{"formula": "ordered Rb0.8K0.2I", "sg": "Immm", "case": "neutral potassium interstitial (K_{i}), 30-atom supercell", "xc": "r2SCAN", "max. displacement of host atoms [Å]": 0.507}
{"formula": "CaTi2O4", "sg": "Cmcm", "case": "substitutional magnesium on the calcium site (Mg_{Ca}), sublattice concentration 1/6", "xc": "MS-B86bl", "D(E) averaged from about 0.4 eV below to about 0.4 eV above EF [states/eV per atom]": 0.400}
{"formula": "TlAu3O6", "sg": "C2/m", "case": "two-dimensional crystal, 1 layer thick", "xc": "r2SCAN+D3(BJ)", "energy of cleavage [J/m²]": 0.6}
{"formula": "AgAsO3", "sg": "R-3", "case": "(10-11) surface, film 12.4 angstroms in thickness", "xc": "TASK", "ionization potential (IP) [eV]": 6.4}
{"formula": "Zr4TaS10", "sg": "C2/m", "xc": "r2SCAN+D3(BJ)", "avg. interlayer spacing [Å]": 5.854}
{"formula": "Zr4RuPd", "sg": "P4/mmm", "xc": "HSE06", "D(E) averaged from about 0.4 eV below to about 0.4 eV above EF [states/eV per atom]": 0.606}
{"formula": "ordered HfSi0.5Ge0.5O4", "sg": "I-4m2", "xc": "optB88-vdW", "me* [m_e]": 0.59}
{"formula": "MgIn2SnO6", "sg": "R3", "xc": "PBEsol", "GH [GPa]": 71.59, "aggregate Young's modulus Y (VRH) [GPa]": 186.3, "C11 [GPa]": 280.5, "C12 [GPa]": 133.1, "C13 [GPa]": 96.02, "C33 [GPa]": 216.7}
{"formula": "ordered AgCl0.5Br0.5", "sg": "Fmm2", "case": "(010) surface, film 17.7 angstroms in thickness", "xc": "PET-MAD-S 1.6 (machine-learned potential)", "surface energy per unit area [J/m²]": 0.1}
{"formula": "Ca2ScO3", "sg": "Immm", "case": "(001) surface, film 14.8 angstroms in thickness", "xc": "MS0", "D(E) averaged from about 0.2 eV below to about 0.2 eV above EF [states/eV per atom]": 0.268}
{"formula": "Ni2AuZn", "sg": "Pmmn", "xc": "PET-OMat-S (machine-learned potential)", "remark": "without LO-TO splitting", "top zone-centre optical mode [cm-1]": 230}
{"formula": "NaCoNi2O6", "sg": "C2/m", "case": "F substituting for O (site 1 of 2), 1 in 30", "xc": "HSE06", "substitution energy [eV]": -1.2}
{"formula": "Ga2Al5As7", "sg": "R3m", "xc": "r2SCAN", "calculated largest energy gap near the Fermi level [eV]": 1.640, "calculated occupied-unoccupied gap [eV]": 1.640}
{"formula": "Ti4Si2CdSb5", "sg": "C2", "case": "closely spaced impurity pair", "xc": "PET-OMat-S (machine-learned potential)", "pair association energy (negative favors association) [eV]": 0.127}
{"formula": "Ga4Al3P7", "sg": "I-4m2", "xc": "HISS", "calculated largest energy gap near the Fermi level [eV]": 2.573, "calculated occupied-unoccupied gap [eV]": 2.573}
{"formula": "Ag5In4", "sg": "P-1", "xc": "PBEsol", "softest optical mode frequency at q = 0 (negative if unstable) [cm-1]": 43.54}
{"formula": "ZrCuSi", "sg": "Pnma", "xc": "HSE06", "D(E) averaged from about 0.4 eV below to about 0.4 eV above EF [states/eV per atom]": 0.331}
{"formula": "TiNbMnRu", "case": "(110) surface slab, roughly 9 angstroms thick", "xc": "rev-vdW-DF2", "D(E) averaged from about 0.2 eV below to about 0.2 eV above EF [states/eV per atom]": 0.863}
{"formula": "Si3C", "sg": "Cmcm", "xc": "r2SCAN", "D(E) averaged from about 0.2 eV below to about 0.2 eV above EF [states/eV per atom]": 0.076}
{"formula": "YCuSi", "sg": "P63/mmc", "case": "substitutional germanium on the silicon site (Ge_{Si}), sublattice concentration 1/8", "xc": "optPBE-vdW", "remark": "doubtful: it includes the strain energy of another functional's geometry", "substitution energy [eV]": -0.1}
{"formula": "Hg2Zn4STe5", "sg": "P1", "case": "substitutional indium on the zinc site (In_{Zn}) (site 4 of 4), sublattice concentration 1/12", "xc": "LDA", "calculated occupied-unoccupied gap [eV]": 0.000}
{"formula": "Ta2WCo12", "sg": "I4/m", "xc": "PBEsol", "D(E) averaged from about 0.4 eV below to about 0.4 eV above EF [states/eV per atom]": 1.337, "spin polarization P close to the Fermi level [%]": -19.30, "largest local magnetic moment (spin contribution) [μB]": 0.950, "excess enthalpy over a mechanical mixture of I4/m TaCo4 and I4/m WCo4 [meV/atom]": 0.533}
{"formula": "ordered Al0.125Ga0.875P0.5As0.5", "sg": "P-1", "xc": "PBEsol", "average volume per atom [Å^3/atom]": 18}
{"formula": "TaW4Mo", "sg": "P-3m1", "case": "(11-20) surface, film 11.2 angstroms in thickness", "xc": "r2SCAN+D3(BJ)-ATM+SOC", "D(E) averaged from about 0.2 eV below to about 0.2 eV above EF [states/eV per atom]": 0.569}